Simulation summary

- bare TiN(100), reaction NiCp2 → C10H9Ni* + H* (by C-H scission, with the H going to the surface's N; NiCp2 = bis(cyclopentadienyl)nickel), 1.16 nm² cell: rev-vdW-DF2//r2SCAN+rVV10 (remark: r2SCAN+rVV10 missed its lab check on barriers; a higher saddle may lie on the way; a lower path may exist) transition-state energy (relative to the separated reactants) -0.43 eV